Calculated properties

Within r²SCAN+rVV10, a surface O atom (bonded to 3 Ir, and to Al of the adsorbate; 0.1 Å above the adsorbate-free surface's top heavy atom) beside intact adsorbed AlMeCl2 on Ir(111) slab with a p(2×2) array of O adatoms in threefold fcc positions (¼ monolayer) (surface coverage 0.98 nm⁻²) (remark: at best metastable, as a reacted form is lower) is found to have a distance from O to its nearest bonded Ir neighbour of 2.11 Å, a longest O-Ir bond distance of 2.15 Å and a r(O_surf–Al_ads) of 1.82 Å.
Within r²SCAN+rVV10, a surface O atom (bonded to 2 Hf, and to Al of the adsorbate; 0.6 Å below the adsorbate-free surface's top heavy atom) beside the adsorbed product of the step O-H* + AlMe2Cl → O-AlMeCl* + CH4 on hydroxyl-covered monoclinic HfO2(001) with a bridging OH density of 7.6 × 10¹⁴ cm⁻² (surface coverage 0.95 nm⁻²) (remark: the product may have lower forms) is found to have a distance from O to its nearest bonded Hf neighbour of 2.08 Å, a longest O-Hf bond distance of 2.19 Å and a r(O_surf–Al_ads) of 1.82 Å.
V_O defect in amorphous In-Sb oxide, In/Sb = 5/1 (E_F = E_CBM, μ = ½E(O2)) was studied in HSE06 (remark: a learned potential made the glass; not checked against measurements), where its standard deviation of the site-dependent formation energy for the charge state q = +2 equals 0.65 eV.
Within ωB97X-D3(BJ), an intermediate of the gas-phase ligand exchange Ni(tmeda)Cl2 + AlI3 → Ni(tmeda)ClI + AlClI2 (triplet, with both the old and the new bonds; tmeda: tetramethylethylenediamine) is found to have a distance between the Ni and Cl atoms whose bond is broken in the reaction of 2.51 Å, a Mayer bond order of the Ni–Cl bond broken in the reaction of 0.34, a distance between the Al and I atoms whose bond is broken in the reaction of 2.53 Å, a Mayer bond order of the Al–I bond broken in the reaction of 0.86, a Ni–I distance (bond formed in the reaction) of 2.75 Å and a bond order (Mayer) of the Ni–I bond formed on going from reactants to products of 0.46.
the aqueous cleavage of the Ti-N bond of Ti(OOH)(OH)2-NHTi(OH)3 (a cluster model of titanium nitride in peroxide) by HO2⁻ (keeping its O-O bond) (3 further explicit waters, etchant at 1 mol/L, a path on which the metal first binds the new group) was studied in ωB97M-V/C-PCM//B3LYP-D4 (remark: this method missed its lab check; the change with temperature is unreliable; the metal has fewer neighbors than in many solids, so may react far more easily than its film; the metal may hold too few waters; ωB97M-V's barriers on metals are below measured ones; forms with a further bridge, which can be much lower, were left out), where its log10(k_Eyring/s⁻¹) per bond at 80 °C with 1 mol/L etchant equals 8.0.
An N atom (bonded to 2 C and Hf) of intact adsorbed Hf(NMe2)4 on bare β-Ga2O3 (010) surface (surface coverage 0.73 nm⁻²) was studied in PBEsol ΔSCF on r²SCAN+rVV10 geometries (remark: its lab check passed, but had no case like this; the surface is metastable, as it has a lower form; partly dissociated, with a bond stretched by over 18%; a bond of the surface opens), where its E_B(N 1s) (adsorbate-free surface E_vac = 0, calibrated to one experimental line) equals 403.80 eV.
A Sc–N defect pair (Sc(Hf)–N(O)) in ordered Hf0.5Zr0.5O2 (Pc) (polar o-phase, (001) planes stacked Hf/Zr/Hf/Zr, q = 0, O site with 2 × d(Hf–O) of 2.04–2.13 Å and 1 × d(Zr–O) of 2.17 Å) was studied in r2SCAN, where its net atomic charge from Bader analysis for one Hf atom 3.0 Å from the center of the defect equals 2.61 e, its average net Bader charge of 2 oxygen atoms at a distance of 3.1 Å from the defect centre equals -1.31 e, its net atomic charge from Bader analysis for one Zr atom 3.3 Å from the center of the defect equals 2.66 e, its net atomic charge from Bader analysis for one O atom 3.4 Å from the center of the defect equals -1.35 e, its net atomic charge from Bader analysis for one O atom 3.5 Å from the center of the defect equals -1.33 e and its net atomic charge from Bader analysis for one O atom 3.7 Å from the center of the defect equals -1.33 e.
Co on Y's site in cubic Y2O3 (Ia-3) (on the Y site with 6 O neighbours at a mean 2.28 Å, net spin 5 μB at charge +3 and 6 μB at charge +2) was studied in HISS (remark: the same atoms are lower as another defect; may be a broken-symmetry spin state; the spin is unsure; a lower electronic state was found; such values missed their lab check), where its Franck–Condon relaxation energy in charge state +3 after a vertical transition from charge state +2 equals 1.36 eV, its S (q = +3, from the q = +2 geometry) equals 37, its ħω_eff, charge state q = +3, along the +3/+2 configuration coordinate equals 33 meV, its Franck–Condon relaxation energy in charge state +2 after a vertical transition from charge state +3 equals 1.42 eV, its S (q = +2, from the q = +3 geometry) equals 37 and its ħω_eff, charge state q = +2, along the +3/+2 configuration coordinate equals 34 meV.
An O atom (bonded to 1 Ga and 2 Zn; 3.96 Å from the defect) at interstitial H (charge -1; as a hydroxyl; nearest metals Zn at 2.2 Å, Zn at 2.4 Å, Zn at 2.4 Å, Zn at 2.5 Å and Zn at 2.6 Å) in amorphous Ga-Zn oxide (Ga:Zn = 1:2) was studied in HSE06 on r²SCAN geometries (remark: such values missed their lab check; a learned potential made the glass; metals trap two of the electrons, and in HSE06 such forms are almost never as stable as charge +1; includes a lasting rearrangement of the glass), where its ¹⁷O QCC (C_Q) equals 4.32 MHz.
Al diffusion along the Σ19 (116)[1-10] symmetric tilt grain boundary in bcc Mo was studied in PBEsol (remark: the same calculation in r2SCAN missed its lab check; may depend on the cell's width; a lower path may exist), where its activation energy Q for diffusion parallel to [33-1], incl. any defect formation equals 3.32 eV, its activation energy difference relative to bulk diffusion, along the easiest direction equals -2.81 eV and its activation energy of the triple product sδD_gb minus that of bulk diffusion (easiest direction) equals -3.40 eV.
Within r²SCAN on HSE06 geometries, a Ga–B defect pair (Ga(Mg)–B(Mg)) in magnesium monoxide (charge +1, spin 1/2, about Cs symmetry, nucleus: O with 1 B at 1.53 Å and 5 Mg at 2.09 to 2.40 Å, 1.53 Å from the atom with the most spin, mean of 2 alike) (remark: this charge is never the stable one) is found to have a ¹⁷O quadrupole coupling constant of -4.24 MHz and a Voronoi spin population of the atom of 0.042 electrons.
The ligand transfer F* + BCl3 → Cl* + BFCl2, which hands Cl to a top La atom (originally bonded to 9 F) on LaF3 (0001) (cell area 1.33 nm²) was studied in r²SCAN+rVV10 (remark: this method missed its lab check on barriers; a more strongly bound state lies off this path), where its effective barrier including desorption, defined as the largest rise from any state to a later state equals 0.56 eV.
Within r2SCAN, Mg on In's site next to Mo on In's site in bixbyite In2O3 (Ia-3) (in its lowest form at each charge) (remark: the supercell may bias an open shell's anisotropy; not checked against measurements) is found to have a lowest principal elastic dipole moment at charge +1 and E_F = E_v (positive sign: defect expands the lattice) of -9.6 eV, a median eigenvalue of P_ij for q = +1 and E_F = E_v (positive = lattice expansion) of -8.6 eV and a most positive principal value of the elastic dipole tensor for charge state +1, Fermi level pinned at the VBM (positive for an expansive defect) of -6.5 eV.
Within DD-PBE0 on HSE06 geometries, Y on Al's site next to Zn on Al's site in alpha-Al2O3 (R-3c) (charge 0, spin 1/2, about C1 symmetry, nucleus: Zn with 5 O at 1.90 to 2.24 Å, part of the defect, 2.42 Å from the atom with the most spin) (remark: the isotropic part lacks core polarization) is found to have a ⁶⁷Zn isotropic hyperfine interaction A_iso of -14.8 MHz and a b(⁶⁷Zn) (hyperfine convention A∥ = a + 2b) of -1.93 MHz.
the gas-phase ligand exchange CoCl2 + Al(N(CH3)2)3 → Co(N(CH3)2)Cl + Al(N(CH3)2)2Cl was studied in PBE0-D3(BJ)//ωB97X-D3(BJ) (remark: not checked against measurements; the saddle lies below the separated products; part of the path wasn't followed, so the barrier may be higher), where its transition-state enthalpy at 298 K (relative to the separated reactants, quartet path) equals -106.9 kJ/mol.
Within binary-encounter-Bethe (BEB) theory on G0W0 levels//ωB97X-D3(BJ), gaseous Si(SiCl3)Cl (name: chloro(trichlorosilyl)silicon) (remark: not checked against measurements) is found to have a total electron-impact ionization cross section at 70 eV of 19.9 Å², a total electron-impact ionization cross section at 100 eV of 18.8 Å², a total electron-impact ionization cross section at 200 eV of 14.2 Å², a total electron-impact ionization cross section at 500 eV of 7.97 Å² and a total electron-impact ionization cross section at 1000 eV of 4.74 Å².
Ta at the coincidence interface of Ir(111) with Ta-terminated WC-type TaN(0001) (A = 1.02 nm² per solute, coincidence lattice of 16:13 surface meshes, azimuthal rotation 13.9°, TaN strained by 2.7% and 2.7%) was studied in r2SCAN (remark: not checked against measurements; an idealized interface, with no sites tried inside the TaN; the host has moments that may be an artifact; the conductor would break within itself first), where its ΔE_seg (free surface) for a solute moving from a bulk Ir substitutional site onto the Ir fracture surface, negative if bound equals -0.25 eV.
A substitutional vanadium dopant in germanium (at the measured lattice, charge -1, spin 1, about Td symmetry, nucleus: V with 4 Ge at 2.46 to 2.47 Å, part of the defect and with the most spin) was studied in HSE06 (remark: transition-metal guests' couplings missed their lab check; the orbital term is left out, and may be large), where its isotropic ⁵¹V hyperfine coupling constant equals -40.1 MHz and its axial anisotropy (A_∥ − A_iso)/2 of the ⁵¹V hyperfine tensor equals 0.00 MHz.
the decomposition of surface-bound SiH2I2 to surface-bound SiH2I and I on Si-terminated NbSi2(10-12) bearing an I precoverage of 5.2 per nm² (A = 1.53 nm²) was studied in harmonic transition-state theory on optB88-vdW//rev-vdW-DF2 (remark: the same calculation in rev-vdW-DF2 missed its lab check on clean surfaces' barriers; the surface itself rearranges; an adsorbed state may be short-lived; a lower path, on which other bonds change too, may exist), where its log10(k_rev/s⁻¹) at 300 °C, per site at unit coverages equals -5.2.
Within r²SCAN molecular dynamics, the recoil ejection of Si from the surface of Si(100)-(2×1), with one F on each dimer atom (kick along the outward normal to the Si atom, which has 4 Si-Si bonds to the surface and lies 2.71 Å below the highest atom, 1.18 nm² cell at 0 K, one trajectory after a recoil of 13.61 eV) is found to have an increase in potential energy at t = 5.68 fs of 1.57 eV, an increase in potential energy at t = 11.96 fs of 4.13 eV, an increase in potential energy at t = 17.87 fs of 5.30 eV, an increase in potential energy at t = 25.79 fs of 6.60 eV, an increase in potential energy at t = 34.72 fs of 7.63 eV and an increase in potential energy at t = 44.52 fs of 8.20 eV.
Within RPBE, an ordered substitutional alloy with Cu occupying 1/16 of the W sites in wolfram (Im-3m) (W15Cu (Pm-3m), neutral cell) is found to have a lattice constant a_avg expressed for the parent unit cell of 3.185 Å.
Within RPBE//r²SCAN+rVV10, the ligand transfer F* + TiCl4 → Cl* + TiFCl3, which hands Cl to a top Cd atom (originally bonded to 7 F) on CdF2 (111) (cell area 1.50 nm²) (remark: not checked against measurements) is found to have an adsorption energy E_ads prior to reaction, with negative values for exothermic adsorption of 0.14 eV, an energy of reaction between the separated reactants and the separated products of -0.77 eV, a reaction energy to the adsorbed products, referenced to the separated reactants, excluding desorption of -0.54 eV and an energy of the desorbed gaseous product relative to its adsorbed state of -0.22 eV.
the protolytic elimination of CH4 from SiCl(CH3)2(NH2) + NH3 to form SiCl(CH3)(NH2)2 in the gas phase was studied in ωB97X-D3(BJ), where its molar reaction entropy Δ_rS at T = 298 K and p = 1 bar equals -4.3 J/(mol K) and its change in zero-point energy on reaction equals -0.5 kJ mol⁻¹.
Within harmonic transition-state theory on RPBE//rev-vdW-DF2, SiH3CH3* → SiH2CH3* + H* on O-precovered, Si-terminated tetragonal WSi2(112) (12.9 O/nm²) (A = 1.24 nm²) (remark: the surface itself rearranges; may include a further rebuilding of the surface) is found to have a log10 of the forward rate coefficient in s⁻¹ at 200 °C of -2.6, a log10 of the forward rate coefficient in s⁻¹ at 300 °C of 0.0, a log10 of the forward rate coefficient in s⁻¹ at 400 °C of 1.8, a log10(k_rev/s⁻¹) at 300 °C, per site at unit coverages of 1.2 and a log10 of the reactive sticking coefficient at 300 °C, neglecting site blocking by the layer of -16.6.
Na on Ga's site in wurtzite GaN (P63mc) (charge +1, 3 unpaired electrons, no free-carrier scattering, 1e20 defects/cm³, averaged over directions) was studied in HSE06 (partly with r²SCAN force constants) + T-matrix and Boltzmann transport (remark: the same calculation in r2SCAN missed its lab check on dopants that give free carriers; the defect's scattering is probably a little low; leaves out scattering by the defect's spin or reorientation; the change in the bonds probably reaches beyond the atoms calculated; from a small supercell, whose images affect the defect strongly), where its phonon thermal conductivity k_ph at 300 K for a Casimir length of 20 nm equals 15.0 W/m·K, its phonon thermal conductivity k_ph at 300 K for a Casimir length of 100 nm equals 28.6 W/m·K and its phonon thermal conductivity k_ph at 300 K for a Casimir length of 1000 nm equals 47.2 W/m·K.
Within r2SCAN, interstitial H at the P core of the Lomer edge dislocation in GaP (F-43m) (Burgers vector 1/2⟨110⟩, line along ⟨110⟩, glide plane (001), core structure: 5/7 ring, one defect per 15.4 Å of line) (remark: not checked against measurements; includes the potential of a charged line, which depends on the cell; the crystal between the cell's cores is strongly sheared) is found to have a Fermi level above the bulk VBM at which the defect at the core changes between charge states +1 and -1 of 0.51 eV.
Within HSE06, Ta at the Ga position (Ta(Ga)) in CuAu-I ordered In0.5Ga0.5As (ordered phase of the alloy, minimum-energy defect configuration at each q) (remark: not checked against measurements) is found to have a V_rel (q = +1, E_F = VBM) of 7.8 Å³, a trace of the relaxation volume tensor for q = +1, E_F at the CBM of 24.5 Å³, a dE_f/dε_∥ ((001) biaxial strain, tension positive, charge state +1, E_F = E_VBM) of -90 meV/% and a dE_f/dε under uniaxial stress ∥ [100] (tetragonal setting, tensile ε > 0, charge state +1, E_F = E_VBM) of -44 meV/%.
N_O+F near the a-SiO2/a-InGaZnO4 interface (model 2) (3.5 Å deep in a-InGaZnO4, measured from interface 1) was studied in HSE06 (remark: one site in one model; its depth differs with its charge), where its Hirshfeld spin moment of the N atom carrying the most spin, charge state -1 equals 0.77 Bohr magnetons.
Within HSE06-D3(BJ)//r²SCAN+rVV10, the reaction Mg* + 2 F* + 2 PEt3(g) → Mg vacancy + MgF2(PEt3)2(g) at a top Mg atom (originally bonded to 5 F) on MgF2(110) (1.58 nm² cell) (remark: not checked against measurements) is found to have an overall reaction energy, normalised to the number of atoms removed of 3.70 eV.
Ni at the Zr position (Ni(Zr)) in monoclinic zirconium(IV) oxide (N↑ − N↓ equivalent to 1 μB at q = +1 and 2 μB at q = 0) was studied in DD-r²SCAN (remark: the same atoms are lower as another defect; the host also self-traps holes; such values missed their lab check), where its vertical optical transition energy for hole ionization at q = +1 equals 2.16 eV.
Within r²SCAN+rVV10, the reaction O-InMe(dmp)* + H2O → O-In(OH)(dmp)* + CH4 (co-reactant's ligand exchange; following O-H* + InMe2(dmp) → O-InMe(dmp)* + CH4; the grafted In is bonded to one O and one OH of the surface; dmp = 3-dimethylaminopropyl) on hydroxylated wurtzite ZnO(0001), with 5.6 bridging OH per nm² (1.08 nm² cell) (remark: the polar slab has an unscreened field; the reference surface relaxed to a lower form) is found to have a ZPE shift of the initial-state adsorption energy (before reaction) of 0.12 eV.
A random distribution of Cu on the Ru sublattice of elemental ruthenium (P63/mmc) (concentration of 12.0 per 100 host sites) was studied in PBEsol, where its typical d_NN(Cu–Cu) equals 2.62 Å, its typical shortest Cu–Ru distance for each Cu atom equals 2.60 Å and its typical d_NN(Ru–Ru) equals 2.59 Å.